First-principles data

## Sc2O3 (space group R3m), +0.5% uniaxial strain along [1-100]
PET-OMat-S+D3(BJ) (machine-learned potential) results
energy relative to the unstrained cell: 0.136 meV/atom
uniaxial stress, positive in tension: 0.702 GPa

## Pt3Pd5Si8 (space group Pm), +2.4% shear strain between [001] and [010]
SevenNet-l3i5 (machine-learned potential) results
energy relative to the unstrained cell: 0.939 meV/atom
shear stress: 0.820 GPa

## InGaAlP3 (space group Imm2), +3% biaxial strain in the (001) plane
PET-OMAD-S (machine-learned potential) results
energy relative to the unstrained cell: 12.36 meV/atom
mean in-plane stress, positive in tension: 2.924 GPa

## AlGaIn2P4 (space group R3m), -1.2% uniaxial strain along [11-20]
PET-MAD-S 1.6+D3(BJ) (machine-learned potential) results
energy relative to the unstrained cell: 1.006 meV/atom
uniaxial stress, positive in tension: -1.201 GPa

## ZB GaAs, +2% uniaxial strain along [110]
SevenNet-0 (machine-learned potential) results
energy relative to the unstrained cell: 2.086 meV/atom
uniaxial stress, positive in tension: 1.404 GPa

## cristobalite-like BPO4, -3% biaxial strain in the (001) plane
PET-OMat-S (machine-learned potential) results
energy relative to the unstrained cell: 5.674 meV/atom
mean in-plane stress, positive in tension: -2.771 GPa

## InGa2AsSb2 (space group I-4m2), +1.5% shear strain between [001] and [110]
MACE-MPA-0 (machine-learned potential) results
energy relative to the unstrained cell: -1.313 meV/atom
shear stress: -0.211 GPa

## Nb3N2 (space group R-3m), +3% biaxial strain in the (0001) plane
PET-MAD-S 1.6 (machine-learned potential) results
energy relative to the unstrained cell: 15.99 meV/atom
mean in-plane stress, positive in tension: 7.114 GPa